Computed values

Q: What does r²SCAN+rVV10 give for C$_{19}$H$_{14}$O$_{2}$ (P$\bar{1}$)?
A: The mean Bader basin volume V$_{Bader}$ of C is 10.6 Å³, the mean Bader basin volume V$_{Bader}$ of H is 6.2 Å³ and the mean Bader basin volume V$_{Bader}$ of O is 14.7 Å³.

Q: What does DFT-r2SCAN give for the Tb-Ga compound Tb$_{5}$Ga$_{3}$ (I4/mcm)?
A: The mean Bader basin volume V$_{Bader}$ of Tb is 22.1 Å³ and the mean Bader basin volume V$_{Bader}$ of Ga is 32.1 Å³.

Q: What does DFT-r2SCAN give for ZnMnAl4Se8 (C2)?
A: The mean Bader basin volume V$_{Bader}$ of Zn is 14.9 Å³, the mean Bader basin volume V$_{Bader}$ of Mn is 15.2 Å³, the mean Bader basin volume V$_{Bader}$ of Al is 6.3 Å³ and the mean Bader basin volume V$_{Bader}$ of Se is 36.2 Å³.

Q: What does DFT-r2SCAN give for the Ca-V-Ru compound CaV$_{2}$Ru$_{3}$ (P4/mmm)?
A: The mean Bader basin volume V$_{Bader}$ of Ca is 12.8 Å³, the mean Bader basin volume V$_{Bader}$ of V is 9.3 Å³ and the mean Bader basin volume V$_{Bader}$ of Ru is 20.4 Å³.

Q: What does r²SCAN+rVV10 give for Rb4LaNp3Se8 (R-3m)?
A: The mean Bader basin volume V$_{Bader}$ of Rb is 28.8 Å³, the mean Bader basin volume V$_{Bader}$ of La is 22.2 Å³, the mean Bader basin volume V$_{Bader}$ of Np is 22.7 Å³ and the mean Bader basin volume V$_{Bader}$ of Se is 39.2 Å³.

Task: estimate the DFT-r2SCAN result for La2Pd6P (R-3m).
Answer: mean Bader basin volume V$_{Bader}$ of La 19.8 Å³, mean Bader basin volume V$_{Bader}$ of Pd 18.6 Å³ and mean Bader basin volume V$_{Bader}$ of P 15.4 Å³

Q: What does DFT-r2SCAN give for ZnTa2O6 (P321)?
A: The mean Bader basin volume V$_{Bader}$ of Zn is 8.4 Å³, the mean Bader basin volume V$_{Bader}$ of Ta is 9.1 Å³ and the mean Bader basin volume V$_{Bader}$ of O is 12.2 Å³.

Q: What does r²SCAN+U give for Li4Cr3Ti5O16 (Cm)?
A: The mean Bader basin volume V$_{Bader}$ of Li is 2.9 Å³, the mean Bader basin volume V$_{Bader}$ of Cr is 7.7 Å³, the mean Bader basin volume V$_{Bader}$ of Ti is 7.1 Å³ and the mean Bader basin volume V$_{Bader}$ of O is 13.1 Å³.